Simulation summary

At the DFT-PBEsol level, the band of the Si-O stretch of OH bonded to Si and Ta (mixed with the Si-O stretch of OH bonded to Si; one mode per cell) at the reacting site before the step Ta-O-H* + HfCl4 → Ta-O-HfCl3* + HCl (earlier: TaCl5 binds at O-H and loses Cl as HCl, then H2O replaces the grafted group's Cl with OH, releasing HCl (four times)) on hydroxylated α-cristobalite SiO2(101) (single silanols, 4.9 OH/nm²) (1.6 nm² per periodic cell) (remark: not checked against measurements) shows an infrared intensity (per cell, field normal to the surface) of 36 km/mol.